Computed values

PET-OMat-S (machine-learned potential) gives MgHg3SeTe3 (R3m, No. 160) (+1.6% isotropic strain within the (0001) plane) an energy relative to the unstrained structure of 3.529 meV per atom and an average in-plane normal stress (+ tensile, − compressive) of 1.006 GPa.
DFT (LDA) gives the potassium silver iridium chloride K2AgIrCl6 (P-3m1, No. 164) (+1% strain along [1-100], no Poisson relaxation) an energy relative to the unstrained structure of 0.168 meV per atom and an applied uniaxial stress (σ > 0 for tension) of 0.373 GPa.
r²SCAN+D4 predicts that Cu2ZnSiS4 (Pc, No. 7) (+1.5% isotropic strain within the (001) plane) has an energy relative to the unstrained structure of 4.027 meV per atom and an average in-plane normal stress (+ tensile, − compressive) of 2.411 GPa.
DFT-r2SCAN gives the magnesium zinc oxide Mg2ZnO3 (P-6m2, No. 187) (+2% isotropic strain within the (0001) plane) an energy relative to the unstrained structure of 6.480 meV per atom and an average in-plane normal stress (+ tensile, − compressive) of 4.625 GPa.
PET-OMAD-S (machine-learned potential) gives the magnesium zinc oxide MgZn4O5 (I4/mmm, No. 139) (-0.75% isotropic strain within the (100) plane) an energy relative to the unstrained structure of 1.130 meV per atom and an average in-plane normal stress (+ tensile, − compressive) of -2.531 GPa.
DFT-r2SCAN gives the aluminum nitride AlN (R3m, No. 160) (+1.6% axial strain in the [0001] direction) an energy relative to the unstrained structure of 3.377 meV per atom and an applied uniaxial stress (σ > 0 for tension) of 6.688 GPa.
MACE-MPA-0 (machine-learned potential) gives KGeO6I (P312, No. 149) (-1.2% axial strain in the [1-100] direction) an energy relative to the unstrained structure of 0.954 meV per atom and an applied uniaxial stress (σ > 0 for tension) of -1.630 GPa.
DFT-HSE06 gives the Cu-Al compound CuAl (Pm-3m, No. 221) (+2.4% isotropic strain within the (001) plane) (remark: doubtful) an energy relative to the unstrained structure of 0.309 meV per atom.